{"compound": "Ca2Ge4As3P", "space_group": "Pm", "method": "HSE06", "remark": "doubtful: it includes the strain energy of another functional's geometry", "energy relative to the composition-weighted average of CaGe2P2 and CaGe2As2 in their R-3m forms [meV atom⁻¹]": 3.046}
{"compound": "Ca2Ge4AsP3", "space_group": "Pm", "method": "HSE06", "remark": "doubtful: it includes the strain energy of another functional's geometry", "energy relative to the composition-weighted average of CaGe2P2 and CaGe2As2 in their R-3m forms [meV atom⁻¹]": 3.323}